Computed values

Within DFT (PBEsol), tetragonal NaK2AgO2 [I4/mmm] is found to have an elastic constant C13 of 11.75 GPa, an elastic constant C33 of 155.7 GPa, an elastic constant C44 of 8.97 GPa, a Poisson's ratio (Hill average) of 0.281, a longitudinal speed of sound in a polycrystal of 4.323 km/s and a transverse speed of sound in a polycrystal of 2.384 km/s.
MnCo2Al4 [R-3m] was studied in PBEsol+DMFT (remark: not the ground state), where its largest lasting moment of a d shell in the paramagnet equals 2.768 μB and its largest instantaneous moment of a d shell equals 3.062 μB.
Within DFT (PBEsol), tetragonal LiRb2TeF [P4/mmm] is found to have a bulk modulus of 23 GPa.
tetragonal BaSrW2O8 [I-4] was studied in sX-LDA, where its energy of mixing from BaWO4 and SrWO4 in the I41/a structure equals 9.811 meV/atom.
Within DFT (PBEsol), rhombohedral HgCd3STe3 [R3m] is found to have a formation energy of -0.35 eV/atom.
B20 ruthenium monosilicide (+1% [110] uniaxial strain, lateral dimensions fixed) was studied in r2SCAN meta-GGA (remark: without LO-TO splitting), where its highest zone-center phonon frequency equals 445 cm-1.
hexagonal RbZnAs [P-6m2] was studied in r2SCAN meta-GGA, where its lattice constant a equals 4.228 Å, its lattice constant c equals 5.494 Å, its density equals 4.407 g/cm³ and its mean distance to the nearest neighbour equals 2.852 Å.
Within DFT-LDA, trigonal Hf3ZrS8 [P-3m1] is found to have a formation energy of -1.82 eV/atom.